Calculated properties

[r²SCAN] β-Al2TiO5 (Cmcm), Ca substituting for Ti, 1 in 6: lattice parameter a = 3.634 Å, cell length b = 9.457 Å, lattice parameter c = 9.752 Å, average distance from the dopant site to its 6 nearest neighbors = 2.275 Å, change in cell volume per atom = 3.160 %